DFT results

| Compound | Space group | Case | Theory | Result |
|---|---|---|---|---|
| Hf2ZrS5Se | No. 156 | - | PET-OMAD-S+D3(BJ) (machine-learned potential) | C44 20.37 GPa; Poisson's ratio ν_H in the Hill approximation 0.217 |
| ScSiS3 | P-31m | - | PET-OMAD-S+D3(BJ) (machine-learned potential) | C44 11.48 GPa; Poisson's ratio ν_H in the Hill approximation 0.246 |
| BaZnSi | No. 194 | - | MACE-MPA-0 (machine-learned potential) | C44 25.95 GPa; Poisson's ratio ν_H in the Hill approximation 0.235; longitudinal sound velocity v_l (polycrystalline) 4.165 km s⁻¹; v_t (polycrystal) 2.451 km s⁻¹; Θ_D (elastic) 268.2 K |
| Co2NiCu3 | No. 156 | - | MACE-MPA-0 (machine-learned potential) | C44 47.30 GPa; Poisson's ratio ν_H in the Hill approximation 0.330; longitudinal sound velocity v_l (polycrystalline) 5.193 km s⁻¹; v_t (polycrystal) 2.618 km s⁻¹; Θ_D (elastic) 387.9 K |
| Cd5Zn3Se6Te2 | R3m | - | Stillinger-Weber (force field) | C44 22.88 GPa; Poisson's ratio ν_H in the Hill approximation 0.297; longitudinal sound velocity v_l (polycrystalline) 3.991 km s⁻¹; v_t (polycrystal) 2.145 km s⁻¹; Θ_D (elastic) 237.6 K |
| Pb2Si7C | No. 160 | - | PET-OMat-S (machine-learned potential) | C44 34.52 GPa; Poisson's ratio ν_H in the Hill approximation 0.261; longitudinal sound velocity v_l (polycrystalline) 5.094 km s⁻¹; v_t (polycrystal) 2.896 km s⁻¹; Θ_D (elastic) 342.8 K |
| CaCu4In2Sn | No. 166 | - | PET-OMat-S (machine-learned potential) | C44 3.80 GPa; Poisson's ratio ν_H in the Hill approximation 0.408; longitudinal sound velocity v_l (polycrystalline) 3.170 km s⁻¹; v_t (polycrystal) 1.250 km s⁻¹; Θ_D (elastic) 155.9 K |
| Nb4Cu3 | P6/mmm | - | PET-MAD-S 1.6 (machine-learned potential) | C44 56.34 GPa; Poisson's ratio ν_H in the Hill approximation 0.326; longitudinal sound velocity v_l (polycrystalline) 5.454 km s⁻¹; v_t (polycrystal) 2.772 km s⁻¹; Θ_D (elastic) 372.5 K |
| Na2Bi2O2SSe | P4mm | - | SevenNet-l3i5+D3(BJ) (machine-learned potential) | C44 21.03 GPa; Poisson's ratio ν_H in the Hill approximation 0.340; longitudinal sound velocity v_l (polycrystalline) 4.047 km s⁻¹; v_t (polycrystal) 1.995 km s⁻¹; Θ_D (elastic) 251.0 K |
| Mo2Hf2C3 | No. 160 | - | MACE-MPA-0 (machine-learned potential) | C44 51.88 GPa; Poisson's ratio ν_H in the Hill approximation 0.345; longitudinal sound velocity v_l (polycrystalline) 5.720 km s⁻¹; v_t (polycrystal) 2.784 km s⁻¹; Θ_D (elastic) 401.1 K |
| Zn2HgS2Te | No. 119 | - | PET-OMat-S (machine-learned potential) | C44 30.77 GPa; Poisson's ratio ν_H in the Hill approximation 0.312; longitudinal sound velocity v_l (polycrystalline) 3.776 km s⁻¹; v_t (polycrystal) 1.974 km s⁻¹; Θ_D (elastic) 223.7 K |
| Y2Ru3Ag | No. 166 | - | PET-OMat-S (machine-learned potential) | C44 42.61 GPa; Poisson's ratio ν_H in the Hill approximation 0.377; longitudinal sound velocity v_l (polycrystalline) 4.608 km s⁻¹; v_t (polycrystal) 2.050 km s⁻¹; Θ_D (elastic) 260.2 K |
| Ag2Ni5 | I4/mmm | - | EAM (force field) | C44 66.28 GPa; Poisson's ratio ν_H in the Hill approximation 0.343; longitudinal sound velocity v_l (polycrystalline) 4.214 km s⁻¹; v_t (polycrystal) 2.061 km s⁻¹; Θ_D (elastic) 293.8 K |
| Zr2W3Cr | No. 166 | - | PET-OMat-S (machine-learned potential) | C44 64.88 GPa; Poisson's ratio ν_H in the Hill approximation 0.334; longitudinal sound velocity v_l (polycrystalline) 4.911 km s⁻¹; v_t (polycrystal) 2.453 km s⁻¹; Θ_D (elastic) 313.7 K |
| VCr7 | I4/mmm | at 6 GPa | MACE-MPA-0 (machine-learned potential) | C44 93.54 GPa; Poisson's ratio ν_H in the Hill approximation 0.285; longitudinal sound velocity v_l (polycrystalline) 7.392 km s⁻¹; v_t (polycrystal) 4.054 km s⁻¹; Θ_D (elastic) 593.2 K |
| BeCd3S2Te2 | No. 160 | - | MACE-MPA-0 (machine-learned potential) | C44 13.11 GPa; Poisson's ratio ν_H in the Hill approximation 0.347; longitudinal sound velocity v_l (polycrystalline) 3.704 km s⁻¹; v_t (polycrystal) 1.791 km s⁻¹; Θ_D (elastic) 198.0 K |
| MgTiTe2 | P63/mmc | on the lattice of MgZrTe2 | r2SCAN meta-GGA | C44 32.62 GPa; Poisson's ratio ν_H in the Hill approximation 0.241; longitudinal sound velocity v_l (polycrystalline) 4.156 km s⁻¹; v_t (polycrystal) 2.427 km s⁻¹; Θ_D (elastic) 272.9 K |
| Nb2VCr | No. 123 | - | r2SCAN meta-GGA | C44 -4.48 GPa |